Simulation summary

clean Ru(0001) surface, reaction [C4H9S]* + TiCl4 → Cl* + [C4H9S]TiCl3 at a full inhibitor layer of butanethiol (bound by BuSH → C4H9S* + ½ H2; 5.7 per nm²), slab cell with a surface area of 1.57 nm² / optB88-vdW//r2SCAN+rVV10 (remark: not checked against measurements; the separated products may be too high) / E(separated products) − E(separated reactants): 1.66 eV
the reaction SiH3OC(CH3)(CHC(CH3)(O))* → acac* + SiH3* on Sc/Si-terminated ScSi(010) (axes c < a < b), acac: acetylacetonate / RPBE//rev-vdW-DF2 (remark: not checked against measurements; the program warned about an electronic state; a lower, chelated state may have been missed) / Δ_rE for separately adsorbed species: -0.85 eV
CH₂NH* → CH₂* + NH* on Al-terminated Al₃Ti(110) / optB88-vdW//rev-vdW-DF2 (remark: not checked against measurements) / Δ_rE for separately adsorbed species: -1.14 eV
AlOF in amorphous form, ligand transfer F* + Hacac → acac* + HF, which hands acac to a top Al atom (originally bonded to 4 F and 2 O), A = 1.39 nm² per surface cell / RPBE//r2SCAN+rVV10 (remark: not checked against measurements; one site of one small amorphous model; other bonds change too; the starting site has a lower form) / reaction energy from the separated reactants to the adsorbed products, before desorption: 2.00 eV
P-doped silica glass (PSG, atomic P/Si = 1/8, Si₃₂P₄O₇₄ supercell), reaction P-O + H2 → P-H + H-O of one molecule with one P-O bond, one typical bond, r = 1.59 Å, θ(P–O–P) = 133°, nearest neighbors of attacked P: 4 O, of leaving O: 2 P / r2SCAN on r2SCAN+rVV10 geometries (remark: the same calculation in r2SCAN+rVV10 missed its lab check on reaction energies; the glass is a bond-switching model) / E(product) − E(empty glass) − E(free molecule): 0.72 eV
CH₃C(CH)NC(CH₃)NC(CH₂)CH₂* + O* → CH₃C(C)NC(CH₃)NC(CH₂)CH₂* + OH* on Cu(111) / r2SCAN+rVV10//rev-vdW-DF2 (remark: not checked against measurements) / Δ_rE for separately adsorbed species: 0.40 eV
bare W(110), reaction SiMe2(C2H4CF3)(NMe2) → SiMe2(C2H4CF3)* + NMe2* (SiMe2(C2H4CF3)(NMe2) = (dimethylamino)dimethyl(3,3,3-trifluoropropyl)silane), 1.13 nm² cell / RPBE//r2SCAN+rVV10 (remark: not checked against measurements) / ΔE_rxn (separated reactants → adsorbed products, surface annealed): -0.15 eV
dissociation of adsorbed SiBrI into SiBr* and I* on Si-terminated C54 TiSi₂(111) / r2SCAN+rVV10//rev-vdW-DF2 (remark: not checked against measurements) / Δ_rE for separately adsorbed species: -0.10 eV
loss of chlorine from Al(N(CH₃)₂)2Cl* to form Al(N(CH₃)₂)2* and Cl* on aluminum-terminated Al₃Ta(110) / rev-vdW-DF2 (remark: this method puts whole depositions too far uphill) / Δ_rE for separately adsorbed species: 0.64 eV
amorphous Al2O3 with 7.2 OH per nm², reaction O-H* + MoO2Cl2 → O-MoO2Cl* + HCl at a full inhibitor layer of CF3COOH (bound by CF3COOH + OH* → C2O2F3* + H2O; 3.6 per nm²), 1.11 nm² cell / r2SCAN+rVV10 (remark: not checked against measurements; one patch of a glass that a learned potential made; other bonds change too; the slab has a lower form) / reaction energy to the adsorbed products, relative to the separated reactants: -0.19 eV / E(separated products) − E(separated reactants): 0.13 eV
Rh(C₂H₄)F₅* → RhF₅* + C₂H₄* on Al/Rh-terminated RhAl(110) / r2SCAN+rVV10//rev-vdW-DF2 (remark: this method puts whole depositions too far uphill) / Δ_rE for separately adsorbed species: -1.39 eV
amorphous Si3N4 with 4.3 NH2 and 4.3 NH per nm², reaction N-H* + SiHCl3 → N-SiCl3* + H2, 1.16 nm² cell / optB88-vdW//r2SCAN+rVV10 (remark: not checked against measurements; its edge-sharing tetrahedra may be unusually reactive; one patch of a glass that a learned potential made; other bonds change too; the slab has a lower form) / reaction energy to the adsorbed products, relative to the separated reactants: -1.23 eV / E(separated products) − E(separated reactants): -1.11 eV / reaction energy for desorption of the gaseous product: 0.12 eV
amorphous HfSiO₄ network, reaction Si-O + H2O → Si-OH + H-O of one molecule with one Si-O bond, minimum from a search over such bonds / r2SCAN+rVV10 (remark: this method missed its lab check on reaction energies; a learned potential made the glass; the search is unsure in glasses with a metal) / E(product) − E(empty glass) − E(free molecule): -1.01 eV
bare Ge(100) surface with buckled (asymmetric) dimers ordered p(2×2), reaction MoO2Cl* → MoO2* + Cl* (further dissociation; following MoO2Cl2 → MoO2Cl* + Cl*; the grafted Mo is bonded to three Ge of the surface), lateral cell area of 1.28 nm² / rev-vdW-DF2//r2SCAN+rVV10 (remark: not checked against measurements) / energy change of the reaction: 0.75 eV
hydrogenated a-Si containing 10 atomic percent hydrogen (represented by H₁₂Si₁₀₈), reaction Si-H + H2O → Si-OH + H2 of one molecule with one Si-H bond, at one 1.5 Å bond picked for a low transition state, with the attacked Si bonded to H at 1.50, Si at 2.32, Si at 2.37 and Si at 2.38 Å, and the leaving H to 1 Si / PBE0-D3(BJ) on r2SCAN+rVV10 geometries (remark: the same calculation in r2SCAN+rVV10 missed its lab check on reaction energies; a learned potential made the glass; some cells of the glass have a lower form) / reaction energy E_rxn (w.r.t. the isolated molecule and bare glass, by-product outgassed, negative if downhill): -0.50 eV
CCHCHCHCC(ads) → CCCHCHCC(ads) + H(ads) on the Mo(111) surface / RPBE//rev-vdW-DF2 (remark: not checked against measurements) / Δ_rE for separately adsorbed species: -0.39 eV